Calculated properties

WC predicts that MnFePtNi (Pmmm, orthorhombic) has a DOS near E_F (about ±0.2 eV) of 1.136 states/eV per atom, a near-E_F spin polarization of -33.92 % and a max. atomic spin moment m_s of 3.259 μB.

GW (G0W0 from PBEsol) predicts that ordered Sn₀.₁₂₅Si₀.₈₇₅ (Amm2, orthorhombic) (+2% biaxial strain in the (001) plane) has a calculated min. direct gap of 0.633 eV.

PET-OMAD-S (machine-learned potential) predicts that Hf₂TiNbN₄ (R3m, rhombohedral) has a B_0 of 262 GPa.

DFT (PBE) gives In₂GaAlO₆ (P6̄m2, hexagonal) (+3% uniaxial strain along [0001], other dimensions held) a calculated min. direct gap of 1.732 eV.

PET-MAD-S 1.6 (machine-learned potential) gives SrGeS₃ (R3m, rhombohedral) (remark: without LO-TO splitting) a highest optical phonon frequency at Γ of 304 cm⁻¹.

DFT (PBE) gives HfTiIr₂Si₄ (Pm, monoclinic) (at 4.5 GPa) a calculated E_g of 0.00 eV.

DFT (PBEsol) predicts that ordered Sc₀.₅Ga₀.₅N (R3̄m, rhombohedral) (+1% biaxial strain in the (0001) plane, other dimensions held) has a strain energy of 3.546 meV/atom and an avg. in-plane stress (+ = tension) of 5.407 GPa.

PET-OMAD-S (machine-learned potential) gives Hg₃Zn₃SSe₅ (P3m1, trigonal) an elastic modulus C44 of 17.26 GPa, a Poisson's ratio (Hill) of 0.348, a polycrystalline P-wave velocity of 3.442 km/s, an isotropic aggregate V_S of 1.662 km/s and a Debye temperature derived from elastic moduli of 190.5 K.

MACE-MPA-0 (machine-learned potential) predicts that MgHg₂ZnTe₄ (Pmm2, orthorhombic) (remark: without LO-TO splitting) has a highest optical phonon frequency at Γ of 243 cm⁻¹.

In the lab, Sr2MgWO6 (phase not stated) shows an optical gap of 3.6 eV (absorption onset, approximate). HSE06@PBE gives Sr2MgWO6 (Fm-3m) a calculated E_g of 4.66 eV.

DFT (PBE) predicts that CuAl₂B₆ (R3̄m, rhombohedral) has an E_f of 0.05 eV per atom.

DFT (r2SCAN) gives GeC₅ (P3m1, trigonal) (-1.2% biaxial strain in the (0001) plane) a conduction-band effective mass of 0.43 mₑ.

DFT (r2SCAN) gives Ba2ZrRuO6 (P4/mmm) (remark: doubtful) a max. atomic spin moment m_s of 1.563 μB.

AM05 predicts that Ag₂In (P6₃/mmc, hexagonal) has a calculated E_g of 0.00 eV.

DFT (PBE) predicts that CrNbN₂ (P6̄m2, hexagonal) (no spin) has a calculated E_g of 0.00 eV.

WC gives B2 ZnY (Pm-3m) a DOS near E_F (about ±0.2 eV) of 1.141 states/eV per atom and an average Fermi velocity of 2.923 10⁵ m/s.

MACE-MPA-0 (machine-learned potential) gives Nb2SSe2Te (P3m1) (P3m1 order with 19% unlike pairs) (remark: doubtful: it includes the strain energy of another functional's geometry) an E_f of -0.78 eV per atom.

DFT (PBE) predicts that V₂AgO₄ (I4₁/amd, tetragonal) (spins alternating (110) planes) has a net spin moment of 0.00 Bohr magnetons per atom.

DFT (r2SCAN) predicts that TaGeSi (I4mm, tetragonal) has a cell volume per atom of 15.3 A^3/atom.

DFT (PBE) gives Fe₅Co₄Mn (P4/mmm, tetragonal) a net spin moment of 2.14 Bohr magnetons per atom.

PBE+D3(BJ) gives NbW₃S₈ (P6̄m2, hexagonal) (-2% biaxial strain in the (0001) plane) an out-of-plane strain ε_⊥ for the (0001) orientation of 0.601 %.

optB88-vdW predicts that SnGe2Sb2Se6 (R3m) has a cell volume per atom of 27.6 A^3/atom.

DFT (PBEsol) predicts that Mg2Pb (Fm-3m) (+1.5% biaxial strain in the (001) plane, other dimensions held) (remark: without LO-TO splitting) has a highest optical phonon frequency at Γ of 220 cm⁻¹.

DFT (r2SCAN) predicts that anhydrous calcium sulfate (CaSO₄) (F4̄3m, cubic) (+2% uniaxial strain along [111]) has a calculated min. direct gap of 5.689 eV.